DFT results

Task: estimate the PBEsol on r2SCAN+rVV10 geometries result for a freestanding (011)-oriented monoclinic Hf0.5Zr0.5O2 (P21/c) thin film with a thickness of 8 cation layers (Hf and Zr in alternate planes, with 3 NH3 taken up on each face per 38 Å² cell) (remark: not checked against measurements; sensitive to the arrangement of H).
Answer: absolute vacuum-level difference between the two surfaces 0.09 eV

Task: estimate the rev-vdW-DF2 result for the band of the in-plane vibration of H bonded to three Ir (the lower in wavenumber of 2 such; one mode per cell) at the reacting site before the step SiH3* → SiH2* + H* (earlier: SiH4 dissociates at its bond to H) on clean (111) surface of iridium (1.0 nm² cell) (remark: not checked against measurements; one H had left the Si atom beforehand, which the equation doesn't show).
Answer: out-of-plane IR intensity per cell 2.1 km/mol